Computed values

Ti3FePt12 (space group P4/mmm) was studied in r2SCAN, where its max. atomic-sphere spin moment ms equals 3.63 μB.
WMn2B (space group Cmcm) was studied in r2SCAN, where its max. atomic-sphere spin moment ms equals 1.86 μB and its stabilization energy of the best altermagnetic state over the best competing magnetic state equals -80 meV per magnetic atom.
Ti2VZn (space group P4/mmm) was studied in r2SCAN, where its max. atomic-sphere spin moment ms equals 1.97 μB.
Within r2SCAN+U, Sr2NiPoO6 (space group C2/m) is found to have a max. atomic-sphere spin moment ms of 1.65 μB.
Ra2NbF8 (space group Cm) was studied in r2SCAN, where its max. atomic-sphere spin moment ms equals 0.49 μB.
Within r2SCAN+U, CaBi2MnO6 (space group R3) is found to have a max. atomic-sphere spin moment ms of 2.63 μB.
Within r2SCAN+U, HfTaMoO6 (space group P-31c) is found to have a max. atomic-sphere spin moment ms of 1.85 μB, an avg. spin splitting (VBM − 1 eV to VBM) of 0.011 eV, an average spin splitting in the lowest 1 eV of unoccupied states of 0.025 eV and a stabilization energy of the best altermagnetic state over the best competing magnetic state of 2.3 meV per magnetic atom.
Within r2SCAN+U+rVV10, RbMn(O2)Cl3 (space group Pcca) is found to have a max. atomic-sphere spin moment ms of 3.54 μB and a stabilization energy of the best altermagnetic state over the best competing magnetic state of -2.1 meV per magnetic atom.
Rb2MnV2O6Cl2 (space group Iba2) was studied in r2SCAN+U, where its max. atomic-sphere spin moment ms equals 4.10 μB and its stabilization energy of the best altermagnetic state over the best competing magnetic state equals -9.8 meV per magnetic atom.
Within r2SCAN, Sc2Co5GaB2 (space group P4/mbm) is found to have a max. atomic-sphere spin moment ms of 0.55 μB.
Within r2SCAN+U+rVV10, Rb2CuHgBr6 (space group P21/c) is found to have a max. atomic-sphere spin moment ms of 0.43 μB and a stabilization energy of the best altermagnetic state over the best competing magnetic state of -9.5 meV per magnetic atom.
Ti2Pt2GaAl (space group P-6m2) was studied in r2SCAN, where its max. atomic-sphere spin moment ms equals 0.43 μB.
Within r2SCAN, Sc4FePd (space group C2/c) is found to have a max. atomic-sphere spin moment ms of 1.65 μB.
Within r2SCAN, neptunium disilicide (space group I41/amd) is found to have a max. atomic-sphere spin moment ms of 3.60 μB.
PdAsO4·H2O (space group C2/c) was studied in r2SCAN, where its max. atomic-sphere spin moment ms equals 0.56 μB and its stabilization energy of the best altermagnetic state over the best competing magnetic state equals -1.5 meV per magnetic atom.
Within r2SCAN, Fe2RuSi (space group P4mm) is found to have a max. atomic-sphere spin moment ms of 3.04 μB.
LaFe2Ga2C (space group P4/mmm) was studied in r2SCAN, where its max. atomic-sphere spin moment ms equals 2.11 μB and its stabilization energy of the best altermagnetic state over the best competing magnetic state equals -69 meV per magnetic atom.
Within r2SCAN, Hf5Mn7 (space group P-3m1) is found to have a max. atomic-sphere spin moment ms of 3.25 μB.
Within r2SCAN+rVV10, plutonium diantimonide (space group Cmce) is found to have a max. atomic-sphere spin moment ms of 4.95 μB and a stabilization energy of the best altermagnetic state over the best competing magnetic state of -25 meV per magnetic atom.
Within r2SCAN, V2IrPd (space group P4/mmm) is found to have a max. atomic-sphere spin moment ms of 0.84 μB.
La2NiGaSe5 (space group Cmc21) was studied in r2SCAN, where its max. atomic-sphere spin moment ms equals 0.81 μB and its stabilization energy of the best altermagnetic state over the best competing magnetic state equals -8.6 meV per magnetic atom.
Fe2NiGaN (space group P4/mmm) was studied in r2SCAN, where its max. atomic-sphere spin moment ms equals 2.26 μB, its avg. spin splitting (VBM − 1 eV to VBM) equals 0.199 eV, its average spin splitting in the lowest 1 eV of unoccupied states equals 0.33 eV, its maximum spin polarisation of the current equals 24 % and its stabilization energy of the best altermagnetic state over the best competing magnetic state equals 52 meV per magnetic atom.
Within r2SCAN, WCr4Ir (space group F-43m) is found to have a max. atomic-sphere spin moment ms of 0.30 μB, an avg. spin splitting (VBM − 1 eV to VBM) of 0.055 eV, an average spin splitting in the lowest 1 eV of unoccupied states of 0.089 eV and a maximum spin polarisation of the current of 15 %.
Rb2CuFeCl6 (space group Fm-3m) was studied in r2SCAN+U, where its max. atomic-sphere spin moment ms equals 3.91 μB.
NiTiMoO6 (space group P42nm) was studied in r2SCAN+U, where its max. atomic-sphere spin moment ms equals 1.68 μB and its stabilization energy of the best altermagnetic state over the best competing magnetic state equals -5.0 meV per magnetic atom.
Within r2SCAN, CuNi2Se4 (space group Cmmm) is found to have a max. atomic-sphere spin moment ms of 0.35 μB and a stabilization energy of the best altermagnetic state over the best competing magnetic state of -8.5 meV per magnetic atom.
PbGdCuSe3 (space group Cmcm) was studied in r2SCAN+rVV10, where its max. atomic-sphere spin moment ms equals 6.98 μB, its avg. spin splitting (VBM − 1 eV to VBM) equals 0.010 eV, its average spin splitting in the lowest 1 eV of unoccupied states equals 0.015 eV and its stabilization energy of the best altermagnetic state over the best competing magnetic state equals 0.0 meV per magnetic atom.
Ra2MnSi2O7 (space group P-421m) was studied in r2SCAN+U, where its max. atomic-sphere spin moment ms equals 4.10 μB, its avg. spin splitting (VBM − 1 eV to VBM) equals 0.001 eV, its average spin splitting in the lowest 1 eV of unoccupied states equals 0.00 eV and its stabilization energy of the best altermagnetic state over the best competing magnetic state equals 0.1 meV per magnetic atom.
Within r2SCAN, V12WAl3 (space group Pmmm) is found to have a max. atomic-sphere spin moment ms of 0.44 μB.
FeAlSi (space group I4mm) was studied in r2SCAN, where its max. atomic-sphere spin moment ms equals 1.31 μB.
Cs3NaNp2Te6 (space group C2/m) was studied in r2SCAN+rVV10, where its max. atomic-sphere spin moment ms equals 3.29 μB.
Cs2RbHg3F12 (space group C2) was studied in r2SCAN, where its max. atomic-sphere spin moment ms equals 0.29 μB.